Crystal & Symmetry & Case & Functional & Remark & Result \\
\hline
wurtzite GaN & P63mc & Tc on Ga's site, charge +1, spin 1/2, about Cs symmetry, nucleus: Tc with 4 N at 1.92 to 2.01 Å, part of the defect and with the most spin & hybrid DFT (HSE06) & - & net spin on the atom (in its Voronoi cell) 0.788 electrons; net s spin on the atom (in its PAW sphere) 0.004 electrons; net p spin on the atom (in its PAW sphere) -0.002 electrons; net d spin on the atom (in its PAW sphere) 0.740 electrons \\
diamond cubic silicon & Fd$\bar{3}$m, No. 227 & (Sn$_{Si}$ + S$_{Si}$) complex, lowest-energy configuration for each charge state & DD-r2SCAN & - & lowest principal value of the elastic dipole (positive if it expands the crystal) (charge +1, Fermi level at the valence band top) 4.8 eV; middle principal value of the elastic dipole (positive if it expands the crystal) (charge +1, Fermi level at the valence band top) 7.8 eV; highest principal value of the elastic dipole (positive if it expands the crystal) (charge +1, Fermi level at the valence band top) 7.8 eV \\
interstitial H in non-crystalline In-Mg oxide of metal ratio In:Mg = 5:1 & - & - & HSE06 + transition-state theory with r2SCAN prefactors & a learned potential made the glass; the activation energy is too high, to judge by measurements on In-Ga-Zn oxides & standard deviation over samples of the activation energy of the defect's diffusivity (charge +1, 100 to 400 °C) 0.27 eV \\
(101)-oriented alpha-cristobalite SiO$_{2}$ with 4.9 Q3 Si-OH surface sites per nm² & - & band of the Si-O stretch of OH bonded to Si and Zn (one mode per cell) at the reacting site before the step Zn-O-H* + HfCl4 → Zn-O-HfCl3* + HCl (earlier: ZnMe2 binds at O-H and loses Me as CH4, then H2O replaces the grafted group's Me with OH, releasing CH4), supercell cross-section 1.6 nm² & rev-vdW-DF2 & such values missed their lab check in r2SCAN+rVV10 & harmonic wavenumber 833 cm-1 \\
N vacancy with extra O near the Si$_{3}$N$_{4}$/SiO$_{2}$ interface & - & at a depth of 1.8 Å in amorphous Si$_{3}$N$_{4}$ from interface 1 & HISS & one site in one model; shallow levels aren't counted & stable charge with the Fermi level at the VBM of amorphous Si3N4 1 e; stable charge with the Fermi level at the CBM of amorphous Si3N4 -1 e \\
non-crystalline In–Ga–Zn oxide with [In]:[Ga]:[Zn] = 1:4:1 & - & H atom (neighbours In at 1.78 Å (which has 5 O); nearest O at 2.53 and 2.65 Å) at an O vacancy holding two H (charge 0; as two H on metals; the missing O was bonded to 1 In, 1 Ga and 1 Zn; nearest metals Zn at 2.1 Å, Ga at 2.2 Å, In at 2.6 Å, Ga at 2.8 Å and Zn at 3.1 Å) & HSE06 on r2SCAN geometries & such values missed their lab check, which had only other elements; a learned potential made the glass & quadrupole coupling C_Q of ²H 0.049 MHz; field-gradient asymmetry η 0.16 \\
bilayer of GaSe-type GaInS2 (S-In-Ga-S from the bottom) on SnS2 in AbC AbbA stacking & - & site order bottom to top, uppercase = anion, coherently strained layers & DFT (LDA) & not checked against measurements & valence band maximum relative to the vacuum above -6.139 eV; conduction band minimum relative to the vacuum above -5.020 eV \\
an As dangling bond (backed by two Ga and one As) with added OH near the interface of Al2O3 on As-terminated GaAs(001) & - & 1.2 Å into the GaAs from interface 2, the lower As-terminated (001) face of GaAs against Al2O3 & TASK & one site in one model; one charge is only metastable; a lower structure may be missing; the passivant also bonds to other atoms; the passivant doesn't stay bonded at the defect; the defect moves or rebonds away from this site; its depth differs with its charge; the same calculation in HSE06 missed its lab check & transition level above valence band of GaAs (0/-2) -0.14 eV \\
amorphous InGaZnO4 (cooled at 3 K/ps) & - & O atom (neighbours Ga at 1.83 Å (which has 4 O), Zn at 2.01 Å (4 O), Zn at 2.05 Å (5 O), Zn at 2.30 Å (5 O)), defect-free, quenched sample 8, 1 eV broadening, energy scale calibrated to ZnO's measured peak & LAK with a full core hole on r2SCAN geometries & such values missed their lab check; a learned potential made the glass & onset of the O K-edge absorption (where the cross-section reaches 0.25 Mb) 532.14 eV; centroid of the O K-edge absorption (over 528 to 548 eV) 538.48 eV; peak energy of the O K-edge absorption (1st of 4 peaks) 534.0 eV; peak energy of the O K-edge absorption (2nd of 4 peaks) 536.3 eV; peak energy of the O K-edge absorption (3rd of 4 peaks) 539.8 eV; peak energy of the O K-edge absorption (4th of 4 peaks) 542.1 eV \\
Cu diffusion along the coincidence interface of Ru(0001) with β-Si3N4(0001) & - & domain-matched at 25:3 surface unit cells, 30° twist, Si$_{3}$N$_{4}$ carrying strains of 2.6% and 2.6% & DFT (r2SCAN) & this method missed its lab check; an idealized interface & migration barrier of the pair of substitutional Cu and a vacancy on Ru sites (along [2-1-10]) 2.28 eV; migration barrier of the pair of substitutional Cu and a vacancy on Ru sites (along [01-10]) 2.28 eV; migration barrier of the Cu interstitial or interstitialcy (along [2-1-10]) 2.37 eV; migration barrier of the Cu interstitial or interstitialcy (along [01-10]) 2.37 eV \\
β-silicon nitride & - & H$_{N}$ center, H_N on the 2c site (3-fold axis), q = -2, relaxed to H_i beside V_N, phonon–carrier scattering neglected, 1e20 cm^-3, directional average & r2SCAN + T-matrix and Boltzmann transport & this method missed its lab check on dopants that give free carriers; the defect's scattering is probably a little low; this method makes the pure crystal's conductivity far too high; a defect's relative effect may be much too large & reduction of the lattice thermal conductivity at 300 K 52 % \\
IrF$_{6}$ adsorbed on Ir(211) with a precoverage of 6.4 CH$_{3}$ nm⁻² & - & cell cross-section 1.09 nm^2 & RPBE//rev-vdW-DF2 & the same calculation in rev-vdW-DF2 missed its lab check on clean surfaces; an adsorbed state may be short-lived; it binds differently on the clean surface & change in adsorption energy from the clean surface (positive if weaker) 1.11 eV \\
shorted MIM structure with VN(001) plates and a (001)-oriented P4mm PbZr$_{0.5}$Ti$_{0.5}$O$_{3}$ insulator & - & 17 cation planes thick, ending in PbO, ordered alloy, rock-salt VN strained to fit the film, abrupt single-domain model, planes counted from the interface that the polarization points away from & r2SCAN+rVV10 & not checked against measurements & out-of-plane polar cation-anion offset in cation plane 1 0.61 Å; out-of-plane polar cation-anion offset in cation plane 2 0.40 Å; out-of-plane polar cation-anion offset in cation plane 3 0.52 Å; out-of-plane polar cation-anion offset in cation plane 4 0.38 Å; out-of-plane polar cation-anion offset in cation plane 5 0.52 Å; out-of-plane polar cation-anion offset in cation plane 6 0.38 Å \\
HfF4(100) & - & ligand transfer F* + CH3COOH → CH3COO* + HF, which hands CH3COO to a top Hf atom (originally bonded to 6 F), 1.52 nm² cell & transition-state theory on RPBE//r2SCAN+rVV10 & r2SCAN+rVV10 missed its lab check on barriers & log10 of the rate of crossing the barrier in s⁻¹ (from the gas at 1 Torr, per free site, 350 °C) -4.8; log10 of the rate constant of crossing the barrier in s⁻¹ (from the adsorbed state, 150 °C) -0.9; log10 of the rate constant of crossing the barrier in s⁻¹ (from the adsorbed state, 250 °C) 1.7; log10 of the rate constant of crossing the barrier in s⁻¹ (from the adsorbed state, 350 °C) 3.4 \\
amorphous indium zinc oxide with an atomic In:Zn ratio of 1:5 & - & O atom (neighbours Zn at 1.91 Å (which has 4 O), Zn at 1.96 Å (3 O), Zn at 2.03 Å (4 O), In at 2.16 Å (5 O); 2.51 Å from the defect) at an O vacancy (charge 0; the missing O was bonded to 1 In and 3 Zn; nearest metals Zn at 1.7 Å, Zn at 1.7 Å, Zn at 1.7 Å, In at 2.5 Å and In at 3.4 Å) & LAK on r2SCAN geometries & such values missed their lab check; a learned potential made the glass & quadrupole coupling C_Q of ¹⁷O 1.93 MHz; field-gradient asymmetry η 0.82 \\
gas-phase dissociative electron attachment e⁻ + RhCp(PH3) → Rh(PH3) + Cp⁻ & - & - & CCSD(T)//ωB97X-D3(BJ) & not checked against measurements; a ground state's spin is unsure & thermochemical threshold energy at 0 K 1.30 eV \\